1,2,4-triazole adsorbed on bare Cu(111), coverage 1.14 per nm², intact by r2SCAN+rVV10 -> shortest adsorbate–surface N–Cu distance 2.01 angstrom, maximum change in C–N bond length upon adsorption -0.013 angstrom, maximum change in N–H bond length upon adsorption 0.013 angstrom, maximum change in C–H bond length upon adsorption 0.001 angstrom